DFT results

* titanium bismuth selenide TiBiSe2 (space group P-6m2, hexagonal): TM atomic volume 23.9 Å3/atom
* HfMo (space group Fd-3m): optB88-vdW atomic volume 18.1 Å3/atom
* CdHgSeTe (space group Pm, monoclinic), [001] axis strained uniaxially by +1.6%: N12 atomic volume 32.1 Å3/atom
* PbB2Se4 (space group I422): DFT-LDA atomic volume 20.9 Å3/atom